According to LDA, F_S (next to 4 Zn) in orthorhombic CdZn4S2Se3 [Imm2] (1-in-6 replacement) (remark: doubtful: the moment doesn't fit the electron count, so bands are partly filled on this k-mesh) has a net spin moment of the cell of 0.875 μB and a largest spin moment on one atom of 0.220 μB. At the PBEsol+U level, neutral Ag_V in tetragonal silver copper vanadium selenide (AgCu2VSe4) [P-42m] (cell size N_atoms = 32) (remark: doubtful: the moment doesn't fit the electron count, so bands are partly filled on this k-mesh) shows a net spin moment of the cell of 2.297 μB and a largest spin moment on one atom of 0.423 μB. At the SCAN+rVV10 level, Pb substituting for In (site 2 of 2) in In3Al3B2N8 [Cmm2] (1 in 6) (remark: doubtful) shows a net spin moment of the cell of 0.498 μB and a largest spin moment on one atom of 0.087 μB. According to LDA, Ni_Hg in cubic mercury telluride (HgTe) [F-43m] (1-in-16 replacement) (remark: doubtful: the moment doesn't fit the electron count, so bands are partly filled on this k-mesh) has a net spin moment of the cell of 0.963 μB and a largest spin moment on one atom of 0.570 μB. At the r2SCAN+rVV10 level, neutral Fe_Ir in tetragonal intermetallic Hf2FeIr [P4/mmm] (cell size N_atoms = 32) (remark: doubtful) shows a net spin moment of the cell of 7.312 μB. According to PBEsol, O substituting for F (site 1 of 2) in In2TiF6 [C2/m] (1 in 18) has a net spin moment of the cell of 1 μB and a largest spin moment on one atom of 0.123 μB. At the r2SCAN+rVV10 level, F_O (next to 2 Ge) in melilite-type Ba2CuGe2O7 (1-in-28 replacement) shows a net spin moment of the cell of 3 μB and a largest spin moment on one atom of 0.555 μB. At the EV93 level, Cd_Sc in cryolite-type Na3ScF6 (1-in-4 replacement) shows a net spin moment of the cell of 1 μB and a largest spin moment on one atom of 0.170 μB. According to PBEsol, Sn_Bi in rhombohedral barium bismuth aluminum oxide (BaBi2Al2O7) [R32] (1-in-8 replacement) has a net spin moment of the cell of 1 μB and a largest spin moment on one atom of 0.117 μB. According to r²SCAN, neutral Se_In (site 1 of 3) in a sheet of indium gallium selenide (In7GaSe8) (cell size N_atoms = 32) has a net spin moment of the cell of 1 μB and a largest spin moment on one atom of 0.429 μB. According to mBJ, neutral Vac_F in tetragonal K4H3F [I4/mmm] (cell size N_atoms = 32) has a net spin moment of the cell of 1 μB and a largest spin moment on one atom of 0.007 μB. At the r2SCAN+rVV10 level, neutral Vac_Mg in trigonal magnesium nickel oxide (Mg2NiO3) [P-3m1] (cell size N_atoms = 54) shows a net spin moment of the cell of 16 μB and a largest spin moment on one atom of 1.653 μB. According to r²SCAN, Ag substituting for Mg in Mg2InCr3S8 [R-3m] (1 in 4) (remark: not the ground state) has a net spin moment of the cell of 17 μB and a largest spin moment on one atom of 2.911 μB. According to r2SCAN+rVV10, neutral Vac_Fe in monoclinic rubidium iron selenide (RbFeSe2) [C2/c] (cell size N_atoms = 32) has a net spin moment of the cell of 2 μB and a largest spin moment on one atom of 3.434 μB. According to TASK, Nb substituting for Cd in cinnabar CdTe [P3121] (1 in 12) (remark: doubtful) has a net spin moment of the cell of 3 μB and a largest spin moment on one atom of 2.044 μB. At the PBEsol level, a neutral native vanadium interstitial in triclinic magnesium scandium vanadium oxide (MgSc2VO6) [P1] (cell size N_atoms = 30) shows a net spin moment of the cell of 6 μB and a largest spin moment on one atom of 1.368 μB.